With r2SCAN+rVV10, we obtain for Sc$_{2}$O (space group No. 164) a shear modulus of 77 GPa and a Young's modulus of 188 GPa.
Calculations on SrHfN$_{2}$ (space group No. 129) with r2SCANh yield a formation energy of -1.62 eV/atom.
With r²SCAN, we obtain for NiPt$_{3}$Al$_{4}$ (space group No. 146) a bulk modulus of 194 GPa.
With r²SCAN, we obtain for Mg2ScO2(BO3) (space group Pbam) a bulk modulus of 158 GPa.
With r²SCAN, we obtain for MgSiB$_{2}$ (space group No. 131) a shear modulus of 81 GPa and a Young's modulus of 201 GPa.
Calculations on CaFe15ScGe7O32 (space group P1) with r2SCAN+U yield a formation energy of -1.85 eV/atom.
With HSE06, we obtain for Mg$_{3}$In$_{36}$CrN$_{40}$ (space group No. 6) a theoretical band gap of 0.91 eV.
Calculations on GdCuHg$_{10}$Se$_{4}$S$_{8}$ (space group No. 1) with r2SCANh yield a net magnetic moment of 0.29 μB/atom.
Calculations on Mn$_{5}$OsN$_{2}$ (space group No. 65) with r²SCAN yield a formation energy of -0.35 eV/atom.
With r²SCAN, we obtain for Sr$_{3}$ScIrO$_{6}$ (space group No. 167) a density of 6.58 g/cm³ and a cohesive energy of 5.83 eV/atom.
With r²SCAN, we obtain for NdRu₂P₂ (space group I4/mmm, tetragonal) a density of 8.06 g/cm³, an energy above competing phases of -51 meV/atom and a states at Fermi level of 0.38 per eV per atom.
With r2SCAN+rVV10, we obtain for Na$_{2}$Sc$_{3}$Te$_{4}$ (space group No. 164) a bulk modulus of 27 GPa.